## Hf<sub>2</sub>Ag in I4/mmm
MACE-MPA-0 (machine-learned potential) results
remark: without LO-TO splitting
highest-frequency Γ mode without LO–TO splitting: 147 1/cm